Simulation summary

CuGaSi2O6 (No. 146), at p = 10 GPa
functional: GLLB-SC
remark: doubtful
harmonic mean of the directional hole effective masses: 4.346 m_e

CsNaGeF6 (No. 149)
functional: HSE06
remark: doubtful
harmonic mean of the directional hole effective masses: 3.666 m_e

Sn2Pb3Se2Te3 (No. 44)
functional: r2SCAN
harmonic mean of the directional hole effective masses: 0.080 m_e

CaHF (Pmmn)
functional: vdW-DF-C09
harmonic mean of the directional hole effective masses: 0.788 m_e

SbS2 (No. 12)
functional: LDA
harmonic mean of the directional hole effective masses: 0.297 m_e

calcium ferrite-type CaAl2O4 (No. 62)
functional: EV93
harmonic mean of the directional hole effective masses: 1.429 m_e

Ga5ScN6 (No. 25)
functional: MGGAC
harmonic mean of the directional hole effective masses: 0.550 m_e

NaGeBiTe3 (No. 156)
functional: optB88-vdW
harmonic mean of the directional hole effective masses: 0.452 m_e

Sr2SiTeSe3 (No. 11)
functional: PBEsol
harmonic mean of the directional hole effective masses: 0.471 m_e

C2H12Ga2N2 (No. 14), at p = 8 GPa
functional: vdW-DF-C09
harmonic mean of the directional hole effective masses: 1.422 m_e

Ba2SH2 (No. 139)
functional: r2SCAN
remark: doubtful
harmonic mean of the directional hole effective masses: 1.876 m_e

Ca3Mg2Cu2P4 (No. 164)
functional: PBEsol
remark: doubtful: the gap is so narrow that the bands may be inverted
harmonic mean of the directional hole effective masses: 0.199 m_e

C6H6N4O2 (No. 2), biaxial ε∥ = -1%, (100) plane
functional: HISS
remark: doubtful
harmonic mean of the directional hole effective masses: 4.821 m_e

C4H9NO2Se (No. 2), uniaxial strain ε = +0.5% along [010]
functional: r2SCAN+D3(BJ)
remark: doubtful
harmonic mean of the directional hole effective masses: 2.652 m_e

LaNa3Se3 (No. 148)
functional: rMGGAC
harmonic mean of the directional hole effective masses: 1.068 m_e

In3Ga2N5 (No. 119)
functional: r2SCAN
harmonic mean of the directional hole effective masses: 0.152 m_e
isotropic shear modulus μ (Hill approximation): 71.73 GPa
modulus of elasticity (Hill average): 187.0 GPa
C11: 278.7 GPa
C12: 63.47 GPa